First-principles data

hybrid DFT (HSE06) run on Cu2TcCl6 (R-3) finished: theoretical energy band gap = 1.87 eV
DFT (r2SCAN) run on rhombohedral Sr3NiRhO6 (No. 167) finished: theoretical energy band gap = 0.00 eV
hybrid DFT (HSE06) run on cubic AlCr4S8 (No. 216) finished: theoretical energy band gap = 0.00 eV
hybrid DFT (HSE06) run on monoclinic UO2(C3H12N2)(SO4)2·H2O (No. 13) finished: theoretical energy band gap = 4.40 eV
DD-r2SCANH with spin-orbit coupling run on orthorhombic LiAlZrO4 (No. 74) finished: theoretical energy band gap = 7.00 eV
DD-r2SCANH with spin-orbit coupling run on tetragonal CuGa3P2Se2 (No. 115) finished: theoretical energy band gap = 1.48 eV
r2SCAN+rVV10 run on monoclinic VMo2O8 (No. 12) finished: theoretical energy band gap = 0.00 eV
r2SCAN+rVV10 run on tetragonal Ca3EuO4 (No. 123) finished: theoretical energy band gap = 0.00 eV
HSE06 with spin-orbit coupling run on rhombohedral AlSiSe (No. 166) finished: theoretical energy band gap = 1.90 eV
hybrid DFT (HSE06) run on triclinic Hg2CdO2(SO4) (No. 2) finished: theoretical energy band gap = 3.08 eV
hybrid DFT (HSE06) run on rhombohedral Zn3In2F8 (No. 166) finished: theoretical energy band gap = 3.52 eV
hybrid DFT (HSE06) run on alpha-BaCaAlF7 finished: theoretical energy band gap = 9.50 eV